Benchmark for Bi2Se3 (R-3m)

Lattice constant c: calculated: DFT-r2SCAN 27.87 Å | measured: 28.64 Å (tetradymite type, hexagonal axes); 28.59 Å
Lattice thermal conductivity at 300 K: calculated: Boltzmann equation in r²SCAN+rVV10 2.04 W/(m K) | measured: 2.4 W/(m K) (thermal conductivity, 298 K)